Calculated properties

[PBE0-D3(BJ)] the gas-phase reaction HfCl2(OiPr)2 → HfCl(OiPr)2 + Cl: Hf-Cl distance to the leaving ligand in the reactant = 2.352 Å, total Wiberg-Mayer bond order to the leaving ligand = 0.93, relaxed force constant of the bond that breaks = 224 N/m, Bader charge on the leaving ligand in the reactant = -0.68 e, electronic dissociation energy to unrelaxed fragments = 540 kJ/mol
[PBE0-D3(BJ)] gas-phase reaction HfCl → Hf + Cl (remark: spin-orbit coupling is treated only roughly): Hf-Cl distance to the leaving ligand in the reactant = 2.286 Å, total Wiberg-Mayer bond order to the leaving ligand = 1.22, relaxed force constant of the bond that breaks = 249 N/m, Bader charge on the leaving ligand in the reactant = -0.64 e, electronic dissociation energy to unrelaxed fragments = 489 kJ/mol
[PBE0-D3(BJ)] gas-phase reaction HfCl3(OSiH3) → HfCl2(OSiH3) + Cl: Hf-Cl distance to the leaving ligand in the reactant = 2.319 Å, total Wiberg-Mayer bond order to the leaving ligand = 1.03, relaxed force constant of the bond that breaks = 250 N/m, Bader charge on the leaving ligand in the reactant = -0.63 e, electronic dissociation energy to unrelaxed fragments = 536 kJ/mol
[PBE0-D3(BJ)] gas-phase reaction HfCl3(OEt) → HfCl2(OEt) + Cl: Hf-Cl distance to the leaving ligand in the reactant = 2.327 Å, total Wiberg-Mayer bond order to the leaving ligand = 1.00, relaxed force constant of the bond that breaks = 243 N/m, Bader charge on the leaving ligand in the reactant = -0.64 e, electronic dissociation energy to unrelaxed fragments = 537 kJ/mol